Computed values

BEEF-vdW gives Rh2AgAuP4O16 (C2/m) a magnetic moment per atom of 0.00 Bohr magnetons per atom. HSE12s predicts that Fe$_{6}$PdNi$_{5}$(010) surface (Cmmm) (slab thickness = 5.3 Å) (remark: doubtful: the cells may be in different spin or electronic states, so their differences needn't come from the stated change) has a magnetic moment per atom of 2.03 Bohr magnetons per atom. TASK gives tetragonal potassium manganese fluoride (I4/mcm) (remark: not the ground state) a magnetic moment per atom of 1.00 Bohr magnetons per atom. r²SCAN gives WPtNi(100) surface (I4mm) (slab thickness = 6.8 Å) a magnetic moment per atom of 0.12 Bohr magnetons per atom. HSE06 gives Co$_{3}$Pt$_{2}$Al (P4/mmm) a magnetic moment per atom of 1.05 Bohr magnetons per atom. HISS predicts that Ba$_{2}$CaRuO$_{6}$(110) surface (Fm-3m) (slab thickness = 8.8 Å) (remark: not the ground state) has a magnetic moment per atom of 0.20 Bohr magnetons per atom. r²SCAN predicts that Co$_{6}$Pd(11-20) surface (R-3m) (slab thickness = 5.0 Å) has a magnetic moment per atom of 1.70 Bohr magnetons per atom. PBEsol predicts that ZrMn$_{6}$Ge$_{6}$(10-11) surface (P6/mmm) (slab thickness = 3.8 Å) has a magnetic moment per atom of 1.23 Bohr magnetons per atom. HSE12s gives the (10-10) surface of Ag2CrO2 (P-3m1) (7.6 Å film) a magnetic moment per atom of 0.58 Bohr magnetons per atom. r²SCAN gives a (100)-oriented surface of FeB (iron monoboride) (Cmcm) (slab thickness = 8.5 Å) a magnetic moment per atom of 0.95 Bohr magnetons per atom. LDA gives Rh$_{3}$Co$_{4}$ (R-3m) a magnetic moment per atom of 1.09 Bohr magnetons per atom. PBEsol+U predicts that Ca$_{6}$CoNiMn$_{2}$O$_{12}$ (R32) (remark: not the ground state) has a magnetic moment per atom of 0.50 Bohr magnetons per atom. PBEsol gives TaV$_{3}$Pt$_{8}$Ni$_{4}$ (I222) a magnetic moment per atom of 0.03 Bohr magnetons per atom. HISS gives BaOsF$_{6}$ (R-3m) a magnetic moment per atom of 0.25 Bohr magnetons per atom. HISS gives a (11-20)-oriented slab of GdB$_{2}$ (gadolinium diboride) (about 8 Å thick, with hafnium in place of the outermost gadolinium) a magnetic moment per atom of 1.41 Bohr magnetons per atom. BLYP predicts that La$_{2}$CoAlO$_{6}$(11-20) surface (R-3) (slab thickness = 5.4 Å) has a magnetic moment per atom of 0.20 Bohr magnetons per atom.